According to PBE0-D3(BJ)/SMD//B3LYP-D4, the reaction of H3PO4 with the aluminum silicate model compound Al(OH)2(H2O)-OSi(OH)3 to break the Al–O bond under aqueous conditions (3 further explicit waters, etchant at 1 mol/L, a path on which the metal first binds the new group) (remark: this method missed its lab check; the metal has fewer neighbors than in many solids, so may react far more easily than its film; the metal may hold too few waters; ωB97M-V's barriers on metals are below measured ones; forms with a further bridge, which can be much lower, were left out) has a largest free energy barrier at 25 °C measured from the reactants or any preceding minimum of 34.9 kJ mol⁻¹ and a log10 of the Eyring rate constant per bond (s⁻¹) at 25 °C and 1 M etchant of 6.7. At the ωB97M-V/SMD//B3LYP-D4 level, the aqueous oxidation of the Si-Si bond of SiH(OH)-Si on an edge of a ten-atom cage cut from silicon and capped with H, as on a (100) face (a cluster model of silicon) by peracetic acid (3 further explicit waters, etchant at 1 mol/L, multistep oxidation) (remark: this method missed its lab check; a lower path may exist) shows a largest free energy barrier at 25 °C measured from the reactants or any preceding minimum of 78.5 kJ mol⁻¹, a log10 of the Eyring rate constant per bond (s⁻¹) at 25 °C and 1 M etchant of -1.0 and a decimal logarithm of the second-order Eyring rate coefficient per bond in dm³ mol⁻¹ s⁻¹ at 25 °C and infinite dilution of -1.0. At the PBE0-D3(BJ)/SMD//B3LYP-D4 level, the aqueous oxidation of the Si-Si bond of SiHF-Si on an edge of a ten-atom cage cut from silicon and capped with H, as on a (100) face (a cluster model of silicon) by peracetic acid (3 further explicit waters, etchant at 1 mol/L, multistep oxidation) (remark: this method missed its lab check; a structure keeps a stray imaginary mode) shows a largest free energy barrier at 25 °C measured from the reactants or any preceding minimum of 60.5 kJ mol⁻¹ and a log10 of the Eyring rate constant per bond (s⁻¹) at 25 °C and 1 M etchant of 2.2. At the PBE0-D3(BJ)/SMD//B3LYP-D4 level, the aqueous cleavage of the Si-O bond of Si((CH2)3NH2)(OH)2-OSiH3 (a cluster model of a low-k film or a silane's monolayer) by F⁻ (3 further explicit waters, etchant at 1 mol/L, associative path) (remark: this method missed its lab check) shows a largest free energy barrier at 25 °C measured from the reactants or any preceding minimum of 79.7 kJ mol⁻¹ and a log10 of the Eyring rate constant per bond (s⁻¹) at 25 °C and 1 M etchant of -1.2. At the LC-ωPBE-D3(BJ)/SMD//B3LYP-D4 level, aqueous Ge-Si scission with OH⁻ as the etching species (Ge(GeH3)(SiH3)(OH)-SiH3 cluster for SiGe) (3 further explicit waters, etchant at 1 mol/L, an alternative to the lowest path found, direct path with no adduct) (remark: this method missed its lab check; rough, as a constrained structure stands in for a saddle; ωB97M-V's barriers for Ge and SiGe are far above those from measured etch rates) shows a largest free energy barrier at 25 °C measured from the reactants or any preceding minimum of 104.0 kJ mol⁻¹. According to DLPNO-CCSD(T)/CBS//B3LYP-D4 plus ωB97M-V/SMD solvation, Si–Br bond cleavage in SiH3-Br by F⁻ in aqueous solution (3 further explicit waters, etchant at 1 mol/L, associative path) (remark: this method missed its lab check; rough, as its top isn't a saddle) has a largest free energy barrier at 25 °C measured from the reactants or any preceding minimum of 32.3 kJ mol⁻¹ and a log10 of the Eyring rate constant per bond (s⁻¹) at 25 °C and 1 M etchant of 7.1. According to ωB97M-V/C-PCM//B3LYP-D4, the wet-etch step in which aqueous F⁻ breaks the Si-Ge bond of the SiGe cluster model Si(GeH3)3-GeH3 (3 further explicit waters, etchant at 1 mol/L, associative path) (remark: this method missed its lab check; ωB97M-V's barriers for Ge and SiGe are far above those from measured etch rates) has a largest free energy barrier at 25 °C measured from the reactants or any preceding minimum of 93.9 kJ mol⁻¹ and a log10 of the Eyring rate constant per bond (s⁻¹) at 25 °C and 1 M etchant of -3.7. According to ωB97M-V/SMD//B3LYP-D4, the aqueous cleavage of the Ga-O bond of Ga(OH)2(H2O)-OZn(OH)(H2O)2 (a cluster model of an oxide of In, Ga, Zn or Sn, such as IGZO or ITO) by HF2⁻ (3 further explicit waters, etchant at 1 mol/L, a path on which the metal first binds the new group) (remark: this method missed its lab check; the metal has fewer neighbors than in many solids, so may react far more easily than its film; the metal may hold too few waters; ωB97M-V's barriers on metals are below measured ones; forms with a further bridge, which can be much lower, were left out) has a Δ‡G at 25 °C (greatest increase from the reactants or any preceding local minimum, counting those off the path) of 28.2 kJ mol⁻¹ and a log10 of the Eyring rate constant per bond (s⁻¹) at 25 °C and 1 M etchant of 7.9. At the ωB97M-V/SMD//B3LYP-D4 level, Si(CH3)(OH)2–OH + HF2⁻(aq) (Si–O cleavage, low-k SiCOH cluster model) (3 further explicit waters, etchant at 1 mol/L, associative path) (remark: this method missed its lab check) shows a largest free energy barrier at 25 °C measured from the reactants or any preceding minimum of 63.6 kJ mol⁻¹, a log10 of the Eyring rate constant per bond (s⁻¹) at 25 °C and 1 M etchant of 1.7 and a decimal logarithm of the second-order Eyring rate coefficient per bond in dm³ mol⁻¹ s⁻¹ at 25 °C and infinite dilution of 1.7. At the ωB97M-V/C-PCM//B3LYP-D4 level, the aqueous oxidation of the Ge-Ge bond of GeH(GeH3)(OH)-GeH3 (a cluster model of germanium) by peracetic acid (3 further explicit waters, etchant at 1 mol/L, multistep oxidation) (remark: this method missed its lab check; probably too high, as this functional overestimates saddles with a long O-O bond; ωB97M-V's barriers for Ge and SiGe are far above those from measured etch rates) shows a largest free energy barrier at 25 °C measured from the reactants or any preceding minimum of 115.0 kJ mol⁻¹ and a log10 of the Eyring rate constant per bond (s⁻¹) at 25 °C and 1 M etchant of -7.3. At the PBE0-D3(BJ)/SMD//B3LYP-D4 level, the oxidation of the Si-Ge bond in the SiGe cluster model Si(OH)3-GeH3 by aqueous peracetic acid (3 further explicit waters, etchant at 1 mol/L, an alternative to the lowest path found, one-step oxidation) (remark: this method missed its lab check; ωB97M-V's barriers for Ge and SiGe are far above those from measured etch rates) shows a largest free energy barrier at 25 °C measured from the reactants or any preceding minimum of 83.1 kJ mol⁻¹. According to LC-ωPBE-D3(BJ)/SMD//B3LYP-D4, the hydrolysis in liquid water of the Si–C linkage of a Si(CH3)3-CH3 cluster representing a low-dielectric-constant organosilicate (3 further explicit waters, in pure water, dissociative path) (remark: this method missed its lab check) has a largest free energy barrier at 25 °C measured from the reactants or any preceding minimum of 219.4 kJ mol⁻¹ and a common logarithm of the transition-state theory (TST) rate per bond per second in pure water at 25 °C of -25.6. According to LC-ωPBE-D3(BJ)/SMD//B3LYP-D4, Ge-Si bond oxidation in an aqueous medium with H2O2 as the oxidizing agent (SiGe represented by a GeH(SiH3)2-SiH3 cluster) (3 further explicit waters, etchant at 1 mol/L, an alternative to the lowest path found, multistep oxidation) (remark: this method missed its lab check; ωB97M-V's barriers for Ge and SiGe are far above those from measured etch rates) has a largest free energy barrier at 25 °C measured from the reactants or any preceding minimum of 153.3 kJ mol⁻¹. According to r2SCAN-D4/SMD//B3LYP-D4, HF2⁻-induced rupture of the Si–Si bond in the model SiGe cluster SiH(GeH3)2-SiH3 in water (3 further explicit waters, etchant at 1 mol/L, an alternative to the lowest path found, direct path with no adduct) (remark: this method missed its lab check) has a largest free energy barrier at 25 °C measured from the reactants or any preceding minimum of 122.0 kJ mol⁻¹. According to PBE0-D3(BJ)/SMD//B3LYP-D4, Si–H bond cleavage in SiHF2-H by H2O in aqueous solution (3 further explicit waters, in pure water, an alternative to the lowest path found, associative path) (remark: this method missed its lab check; rough, as a constrained structure stands in for a saddle) has a largest free energy barrier at 25 °C measured from the reactants or any preceding minimum of 58.5 kJ mol⁻¹. At the ωB97M-V/SMD//B3LYP-D4 level, the oxidative attack of H2O2 together with HF on the Si–Si bond of the silicon model cluster Si(OH)3-SiH3 in water (3 further explicit waters, etchant at 1 mol/L, its parts already together, multistep oxidation) (remark: this method missed its lab check) shows a largest free energy barrier at 25 °C measured from the reactants or any preceding minimum of 98.6 kJ mol⁻¹ and a lg(k/s⁻¹) per bond from Eyring theory at 25 °C and c(preassociated etchant) = 1 mol/L of -4.5.